Calculated properties

a C vacancy with added 4 H near the interface of nitrided SiO2 on the polar faces of 4H-SiC (3.8 Å into the 4H-SiC from interface 1, the Si face, (0001), of 4H-SiC against nitrided SiO2) was studied in HSE06 (remark: one site in one model; this method missed its lab check), where its Et − Ev (+2/0), 4H-SiC equals 0.67 eV.